Simulation summary

formula & system & functional & remark & result \\
\hline
clean Cu(111) surface & tetrakis(dimethylamido)hafnium adsorbed on a full inhibitor layer of 2,2,6,6-tetramethyl-3,5-heptanedione (enol) (bound by Hthd → C11H19O2* + ½ H2; 1.3 per nm²), less one molecule per cell,, in-plane cell area 1.48 nm², pressure of the gas 10 Pa & transition-state theory on r2SCAN+rVV10 & not checked against measurements; with estimated vibrations & log10 of the fractional coverage of physisorbed or chemisorbed intact molecules in equilibrium with the gas at 250 °C, not counting reactions -0.8 \\
bare (001) surface of C54-TiSi2 & O atom (bonded to H and C, and to Ti of the surface) of intact adsorbed acetylacetone (enol), at a coverage of 0.64/nm² & r2SCAN ΔSCF on r2SCAN+rVV10 geometries & its lab check passed, but had no case like this; the thin slab distorts; the surface is metastable, as it has a lower form & O 1s core-electron binding energy (CEBE) from E_F on a scale anchored to one measured line 533.28 eV \\
P21/c ZrO2 with 12.5% of the cations replaced by Sc and 12.5% by Nb & no applied stress, one SQS realization with cell contents Zr24Sc4Nb4O64 & r2SCAN+rVV10 & - & mean Bader charge on Sc atoms 2.12 e; mean Bader charge on Zr atoms 2.68 e; mean Bader charge on Nb atoms 2.88 e; mean Bader charge on O atoms -1.32 e \\
amorphous InGaZnO4 (cooled at 270 K/ps) & O atom (bonded to 3 In; 2.77 Å from the defect) at an O vacancy holding one H (charge +1; as H on metal; the missing O was bonded to 2 In, 1 Ga and 1 Zn; nearest metals Ga at 1.8 Å, In at 2.2 Å, In at 2.3 Å, Zn at 2.4 Å and In at 3.6 Å) & LAK on r2SCAN geometries & such values missed their lab check; a learned potential made the glass; the sign means little, as η is near 1 & electric quadrupole coupling constant C_Q of the O-17 nucleus -3.86 MHz \\
gaseous CoHCl & - & ωB97M-V//PBE0-D3(BJ) & - & ground-state spin multiplicity 4 \\
the Si vacancy on Mo/Si-terminated A15 Mo3Si(100) & ideal cut, lowest-energy termination & PBEsol + transition-state theory with r2SCAN vibrations & the same calculation in r2SCAN missed its lab check on pure metals' adatoms; a lower path may exist & log₁₀ D_defect (cm²/s, 300 °C, faster of two orthogonal surface axes) -23.8; log10 δD (surface mass transport, cm³/s, 100 °C, faster of two perpendicular surface axes, stoichiometric crystal) -82.9; log10 δD (surface mass transport, cm³/s, 300 °C, faster of two perpendicular surface axes, stoichiometric crystal) -56.4; log10 δD (surface mass transport, cm³/s, 400 °C, faster of two perpendicular surface axes, stoichiometric crystal) -49.0 \\
Zn-Zr co-doped wurtzite AlN with 12.5% Zn and 12.5% Zr on the cation sites & no applied stress, one SQS realization with cell contents Al36Zn6Zr6N48 & r2SCAN & the same calculation in HSE06 missed its lab check & calculated VBM–CBM gap (counting any defect levels) 2.06 eV \\
W on Pd's site in amorphous Pd80Si20 & mean over sites & r2SCAN & this method missed its lab check; a learned potential made the glass; only 2 sites gave a value; sites were chosen for an easy hop of the host's atom & ΔQ relative to Pd self-diffusion (ΔE_m − E_b, vacancy mechanism, E_b > 0 for attraction) 0.43 eV \\
interstitial H in non-crystalline In-Zn oxide of metal ratio In:Zn = 1:3 & 153-atom cell, configuration 6, Fermi energy at the conduction band edge, ½H2 reference & HSE06 & a learned potential made the glass; not checked against measurements; includes a lasting rearrangement of the glass & formation energy of a hydroxyl with two nearby trapped electrons at the most stable site in charge state -1 0.94 eV \\
N-for-O substitution in amorphous In-Zn oxide with 1 In to every 2 Zn & at the oxygen position bound to zinc at 1.92, 1.99 and 2.08 Å and to indium at 2.10 Å before defect formation & HSE06 & a learned potential made the glass; not checked against measurements, and a related check on crystals missed; one site in one model & (+/−) level relative to the valence band maximum 1.66 eV \\
two-atom system of uncharged Tc and In in free space & for the lowest-energy unrestricted determinant found & scalar-relativistic MP2 & unlike r2SCAN's & difference between the numbers of majority- and minority-spin electrons at 1.5 Å 0.00 \\
third transition state in the aqueous cleavage of the Si-O bond of Si(NH2)2(OH)-OSiH3 (a cluster model of silicon oxynitride) by HF2⁻ & 3 further explicit waters, etchant at 1 mol/L, associative path; at this point: 2 H transfers & B3LYP-D4/C-PCM & - & internuclear distance of the scissile Si–O bond to the leaving group 1.738 Å; imaginary frequency magnitude 985 cm^-1 \\